DFT results

When Y atom occupying the B lattice site of a freestanding h-BN single layer is calculated with rev-vdW-DF2, the stable charge state at midgap Fermi level is 0.00 e.
We ran r²SCAN+rVV10 on substrate-free 1L 1T-PtSe2 containing an intralayer Fe interstitial and found that its stable charge state at midgap Fermi level is 0.00 e.
When an adatom of Au on free-standing monolayer WSe2 (2H) under 2% biaxial compression is calculated with dielectric-dependent range-separated hybrid r²SCAN, the stable charge state at midgap Fermi level is 0.00 e, the largest stable q (signed) is 1 e and the minimum stable defect charge q_min is -1 e.